[r2SCAN] (112)-oriented orthorhombic FeCa6N5 surface (Pnma): surface energy = 0.84 J/m^2
[r2SCAN] (112)-oriented tetragonal SnGa4Mg2 surface (I4/mmm): surface energy = 0.75 J/m^2
[r2SCAN] WSiC2 (P63mc), (20-21) surface: surface energy = 2.42 J/m^2
[r2SCAN] (331)-oriented cubic Co2FeTi surface (Fm-3m): surface energy = 2.67 J/m^2
[r2SCAN] TiTc2Si (Fm-3m), (210) surface: surface energy = 2.41 J/m^2
[r2SCAN] cubic Hf3N4 (I-43d), (321) surface: surface energy = 2.10 J/m^2
[r2SCAN+rVV10] (301)-oriented tetragonal Sn2InBr5 surface (I4/mcm): surface energy = 0.25 J/m^2
[r2SCAN] (201)-oriented orthorhombic Sc3Se4 surface (Cmmm): surface energy = 0.46 J/m^2
[r2SCAN] (121)-oriented tetragonal BeAg2SiS4 surface (I-4): surface energy = 0.54 J/m^2
[PBEsol] (211)-oriented tetragonal Lu2BC2 surface (I4/mmm): surface energy = 1.76 J/m^2
[r2SCAN] (11-1)-oriented monoclinic Al2In2ZnHg3Cs4Te12 surface (C2/c) (remark: perhaps lowered by a distortion): surface energy = 0.25 J/m^2
[r2SCAN] (100)-oriented tetragonal ThGd2CaAs4 surface (I4/mmm): surface energy = 0.69 J/m^2
[r2SCAN] (010)-oriented gamma-tantalum oxynitride surface: surface energy = 1.11 J/m^2
[r2SCAN] (10-11)-oriented hexagonal vanadium pentoxide surface (P6/mmm) (remark: perhaps lowered by a distortion): surface energy = 0.06 J/m^2
[r2SCAN] (10-14)-oriented rhombohedral ThY2Si12O4 surface (R-3m): surface energy = 1.36 J/m^2
[r2SCAN] (10-16)-oriented trigonal NiZn2Mg6O9 surface (P-3m1): surface energy = 1.04 J/m^2